Task: estimate the DFT (PBEsol) result for LaNiGe2Si (space group I4mm, no. 107).
Answer: compression modulus 109 GPa

Q: What does PET-OMat-S+D3(BJ) (machine-learned potential) give for K3RbAg2Bi2 (space group Pm, no. 6)?
A: The compression modulus is 17 GPa.